{"compound": "Ba4Sc3O10", "space_group": "I4/mmm", "system": "neutral O vacancy (site 2 of 4), 34-atom cell", "method": "DFT-PBEsol", "density of states within about 0.4 eV of the Fermi energy [states/eV per atom]": 0.828}
{"compound": "NbMoN", "space_group": "No. 156", "method": "MS0", "density of states within about 0.2 eV of the Fermi energy [states/eV per atom]": 0.627, "average Fermi velocity [10⁵ m/s]": 5.652}
{"compound": "Sc2In2AlN5", "space_group": "No. 166", "method": "r²SCANh", "theoretical largest gap near EF [eV]": 2.542, "theoretical occupied-unoccupied gap [eV]": 2.542}
{"compound": "Bi12SnO20", "space_group": "I23", "method": "DFT (LDA)", "remark": "doubtful: it includes the strain energy of another functional's geometry", "formation energy from the elements [eV per atom]": -1.5}
{"compound": "Mg2Nb2O7", "space_group": "C2/m", "system": "(110) surface, 15.5 Å film", "method": "HSEsol", "theoretical band gap Eg [eV]": 4.6}
{"compound": "IrGe2", "space_group": "No. 225", "system": "neutral germanium-site vacancy (VGe), germanium-rich, 24 atoms/cell", "method": "SevenNet-l3i5 (machine-learned potential)", "formation enthalpy [eV]": 1.1}
{"compound": "α-Sr2VO4", "system": "(100) surface plane, film 3.8 angstroms in thickness", "method": "DFT-PBEsol", "specific surface energy [J/m2]": 1.0}
{"compound": "HfPt3S2Se6", "space_group": "No. 8", "system": "neutral hafnium self-interstitial (Hf_i), simulation box of 24 atoms", "method": "optPBE-vdW", "theoretical occupied-unoccupied gap [eV]": 0.000}
{"compound": "Hf3Ru2Pd", "system": "(101) film, approximately 12 Å thick, {310} in cubic notation", "method": "DFT-HSE06", "theoretical band gap Eg [eV]": 0.0}
{"compound": "NbIr8", "space_group": "No. 139", "system": "neutral antisite niobium on the iridium sublattice (NbIr) (next to 11 Ir and 1 Nb), niobium-rich, 27 atoms/cell", "method": "DFT-PBEsol", "formation enthalpy [eV]": -1.4}
{"compound": "TaW2S4Se2", "space_group": "No. 8", "system": "neutral sulfur-site vacancy (VS) (site 2 of 4), 27-atom cell, μi = μi(pure element)", "method": "MACE-MPA-0 (machine-learned potential)", "remark": "doubtful: it includes the strain energy of another functional's geometry", "formation enthalpy [eV]": 2.6}
{"compound": "HfCuZn", "space_group": "P31m", "system": "Pd substituting for Cu (next to 6 Hf and 3 Zn), 1 in 9", "method": "AM05", "density of states within about 0.4 eV of the Fermi energy [states/eV per atom]": 0.621}
{"compound": "AuInSn", "space_group": "No. 216", "system": "neutral antisite indium on the gold sublattice (InAu), 24-atom cell, μi = μi(pure element)", "method": "SevenNet-0 (machine-learned potential)", "formation enthalpy [eV]": 0.8}
{"compound": "ScSCl", "space_group": "No. 59", "system": "sheet, 1-layer slab", "method": "rev-vdW-DF2", "E_vac − E_VBM [eV]": 6.9}
{"compound": "La4ZrTi3Si4", "space_group": "No. 121", "method": "SCAN+rVV10", "formation energy from the elements [eV per atom]": -0.6}
{"compound": "Ni3Si4", "space_group": "No. 12", "system": "(001) surface plane, film 13.5 angstroms in thickness", "method": "r²SCAN+rVV10", "work function Φ [eV]": 4.5}
{"compound": "Ca3LaZn8", "space_group": "P3", "system": "neutral Ca vacancy (next to 1 Ca, 3 La and 12 Zn), 36-atom cell, from the pure elements", "method": "DFT-PBEsol", "formation enthalpy [eV]": 1.2}
{"compound": "gallium antimonide-I", "system": "copper substituting for gallium (CuGa), site fraction 1/16", "method": "DFT-PBEsol", "remark": "doubtful: it includes the strain energy of another functional's geometry", "energy of substitution [eV]": 1.0}
{"compound": "Y2PdSe", "space_group": "R-3m", "system": "(11-20) surface, 3.9 Å film", "method": "TM", "density of states within about 0.2 eV of the Fermi energy [states/eV per atom]": 0.584}
{"compound": "Ga4TeS3", "space_group": "No. 156", "system": "neutral antisite tellurium on the sulfur sublattice (TeS) (site 1 of 3), 32-atom cell, μi = μi(pure element)", "method": "MACE-MPA-0+D3(BJ) (machine-learned potential)", "formation enthalpy [eV]": 1.0}
{"compound": "HfPtS3Se", "system": "P substituting for Se in a sheet, 25% P", "method": "HSEsol", "theoretical largest gap near EF [eV]": 1.416, "theoretical occupied-unoccupied gap [eV]": 1.416, "net spin magnetic moment per cell [μB]": 1, "highest spin moment of any atom [μB]": 0.330}
{"compound": "ZrNiGe", "space_group": "No. 129", "system": "(100) surface plane, film 13.3 angstroms in thickness", "method": "DFT-HSE06", "remark": "doubtful: it includes the strain energy of another functional's geometry", "specific surface energy [J/m2]": 2.3}
{"compound": "Chevrel phase PuMo6Se8", "space_group": "R-3", "system": "neutral Se vacancy (3-fold site), 30-atom cell", "method": "DFT-HSE06", "net spin magnetic moment per cell [μB]": 10.31, "highest spin moment of any atom [μB]": 5.070}
{"compound": "MgLaCuZn", "space_group": "No. 216", "method": "DFT (LDA)", "density of states within about 0.4 eV of the Fermi energy [states/eV per atom]": 0.563}